Computed values

AlMgBF8 (space group Cm) by rVV10 -> B–neighbour distance averaged over the 4 closest atoms 1.423 angstrom, Al–neighbour distance averaged over the 4 closest atoms 1.692 angstrom